Compound, Space group, Method, Remark, Alloy formation enthalpy from the Fm3̄m parent compounds NaCl and NaF [meV/atom]
Na₄Cl₃F, "Pm3̄m, No. 221", WC, doubtful: it includes the strain energy of another functional's geometry, 78.98